Simulation summary

compound	space group	case	theory	result
CaMnIrGe2	I-4m2	(100) surface, 8.0 Å film	rVV10	electronic density of states near the Fermi level (within about 0.2 eV) 0.547 states/eV per atom; spin polarisation near the Fermi level 4.40 %; maximum site-projected spin moment 3.212 μB
PtPd3Ag2	-	slab model of the (001) surface, thickness: approx. 8 Å, indexing: ordered cell, substitution: Au for outermost Ag	HSE06	electronic density of states near the Fermi level (within about 0.2 eV) 0.674 states/eV per atom
monoclinic Sr2In3Bi2	C2/m	-	TM	electronic density of states near the Fermi level (within about 0.2 eV) 0.468 states/eV per atom
Sr3Co2O4Cl2	I4/mmm	(101) surface, 3.8 Å film	r²SCAN+rVV10	electronic density of states near the Fermi level (within about 0.2 eV) 0.265 states/eV per atom; spin polarisation near the Fermi level -100 %; maximum site-projected spin moment 2.419 μB
Nb8Ir	I4/mmm	(110) surface, 13.7 Å film	PBEsol	electronic density of states near the Fermi level (within about 0.2 eV) 0.855 states/eV per atom
monoclinic IrPt2S6	C2/m	two-dimensional structure, 1L	r²SCAN+D3(BJ)	electronic density of states near the Fermi level (within about 0.2 eV) 0.649 states/eV per atom
(10-11)-oriented rhombohedral Rh3Sn4 surface	R-3m	3.5 Å slab	vdW-DF-C09	electronic density of states near the Fermi level (within about 0.2 eV) 0.779 states/eV per atom
(100)-oriented tetragonal W2CoPt surface	I4/mmm	7.5 Å slab	r²SCAN+rVV10	electronic density of states near the Fermi level (within about 0.2 eV) 0.812 states/eV per atom